Computed values

With r2SCAN, we obtain for KIO3 (R3) a theoretical density of 4.00 g/cm^3, an energy above the lowest-energy combination of other phases of -95 meV/atom and a cohesive energy of the solid of 3.12 eV atom⁻¹. Experiment gives KIO3 (monoclinic) a density of 3.89 g/cm³ (298 K). With r2SCAN, we obtain for MgNiSi (Cmcm) a theoretical density of 4.61 g/cm^3, an energy above the lowest-energy combination of other phases of 13 meV/atom, a cohesive energy of the solid of 4.09 eV atom⁻¹ and a density of states at the Fermi level of 0.19 per eV per atom. With HSEsol, we obtain for TmAgTe2 (R-3m) a theoretical density of 8.02 g/cm^3 and an energy above the lowest-energy combination of other phases of 74 meV/atom. When TmAgTe2 (trigonal, CuScS2 type, P3m1) is measured, the density is 7.93 g/cm³ (X-ray). With r2SCAN+U, we obtain for YCdO2Cl (P2/m) a theoretical density of 5.28 g/cm^3. Calculations on AgI (Fm-3m) (no spin) with r2SCAN+rVV10 yield a theoretical density of 6.97 g/cm^3 and a cohesive energy of the solid of 2.57 eV atom⁻¹. Experiment gives AgI (phase not stated) a cohesive energy of 108 kcal/mol. Experiment gives AgI (α, hexagonal, P63mc) a density of 5.683 g/cm³ (293 K). With r2SCAN, we obtain for LaIrSn (P-62m) a theoretical density of 10.80 g/cm^3, an energy above the lowest-energy combination of other phases of -72 meV/atom, a cohesive energy of the solid of 5.66 eV atom⁻¹ and a density of states at the Fermi level of 0.70 per eV per atom. With r2SCAN+rVV10, we obtain for NaZrO(PO4) (C2/c) a theoretical density of 3.71 g/cm^3 and a cohesive energy of the solid of 6.09 eV atom⁻¹. With r2SCAN, we obtain for K2CoS3 (C2/m) a theoretical density of 2.41 g/cm^3, an energy above the lowest-energy combination of other phases of 73 meV/atom and a cohesive energy of the solid of 3.41 eV atom⁻¹. With PBE, we obtain for Sm3Ir4Ga4 (Immm) a theoretical density of 11.67 g/cm^3 and a density of states at the Fermi level of 0.67 per eV per atom. With r2SCAN+rVV10, we obtain for NaHg2TaBr6 (Fm-3m) a theoretical density of 5.74 g/cm^3, an energy above the lowest-energy combination of other phases of 113 meV/atom and a cohesive energy of the solid of 2.84 eV atom⁻¹. Calculations on ZnMn2FeF8 (Immm) with PBE yield a theoretical density of 4.10 g/cm^3, an energy above the lowest-energy combination of other phases of 17 meV/atom and a cohesive energy of the solid of 4.14 eV atom⁻¹. Calculations on SrCoO2 (P3121) with r2SCAN+U yield a theoretical density of 4.87 g/cm^3 and an energy above the lowest-energy combination of other phases of 23 meV/atom. With PBE, we obtain for SbOF (P212121) a theoretical density of 4.47 g/cm^3, an energy above the lowest-energy combination of other phases of 30 meV/atom and a cohesive energy of the solid of 4.07 eV atom⁻¹. With r2SCAN+rVV10, we obtain for TlLaTe2 (R-3m) a theoretical density of 6.65 g/cm^3, an energy above the lowest-energy combination of other phases of -2 meV/atom and a cohesive energy of the solid of 4.22 eV atom⁻¹. With r2SCAN, we obtain for CeN (Fm-3m) a theoretical density of 7.81 g/cm^3, an energy above the lowest-energy combination of other phases of -167 meV/atom, a cohesive energy of the solid of 6.08 eV atom⁻¹ and a density of states at the Fermi level of 0.88 per eV per atom. When it is measured, the density is 8.08 g/cm³ (B1) and the cohesive energy is 293 kcal/mol (six-coordinate structure). Calculations on Hf2VTe2 (I4/mmm) with r2SCAN+rVV10 yield a theoretical density of 9.38 g/cm^3, an energy above the lowest-energy combination of other phases of 38 meV/atom, a cohesive energy of the solid of 5.28 eV atom⁻¹ and a density of states at the Fermi level of 0.46 per eV per atom.